amorphous SiO2 with 4.1 OH per nm², N atom (in C3H9HfNO; bonded to 2 C and Hf) of the adsorbed product of the step (O)2Hf(NEtMe)2* + H2O → (O)2Hf(NEtMe)(OH)* + HNEtMe (earlier: Hf(NEtMe)4 binds at O-H and loses NEtMe as HNEtMe, then the grafted group loses NEtMe as HNEtMe to another O-H), coverage 0.69 per nm²
functional: HSE06 ΔSCF on r2SCAN+rVV10 geometries
remark: not checked against measurements; one small patch, and a learned potential made the glass; the surface is metastable, as it has a lower form; the product may have lower forms
core-level N 1s binding-energy shift (relative to N bonded to 2 C and Hf in gaseous Hf(NEtMe)4): 0.58 eV